DFT results

SnGeSe₄ (space group P-42c), 119Sn Mössbauer effect by r²SCAN+rVV10 -> Sn isomer shift relative to CaSnO₃ or SnO₂ 1.62 mm/s, Sn Mössbauer ΔEQ -0.32 mm/s, electric field gradient Vzz at Sn 3.85 ×10²¹ V/m², Sn quadrupolar asymmetry parameter ηQ 0.00
Ag₃ScAs₂O₈ (space group C2/m) by HSE06 -> calculated minimum direct band gap 2.84 eV, calculated Eg (with SOC) 2.61 eV